Calculated properties

We ran PBE on a (110)-oriented slab of Li (roughly 10 Å in thickness, outermost Li sites occupied by Ag) and found that its workfunction is 3.91 eV.

When an ultrathin sheet of HfSSe (P-3m1, No. 164) (4 layers thick) is calculated with LDA, the theoretical minimum vertical band gap is 1.361 eV.

We ran RPBE on Ti2SnSiO8 (I-4m2) (remark: doubtful: it includes the strain energy of another functional's geometry) and found that its E_f is -2.10 eV/atom.

We ran PBEsol on a Sb-on-Se substitution in zinc-blende BeSe (F-43m, No. 216) (1 of 27 replaced) and found that its lattice constant a is 5.153 Å, its average distance from the dopant site to its 4 nearest neighbors is 2.374 Å and its relative change in volume per atom is 1.071 %.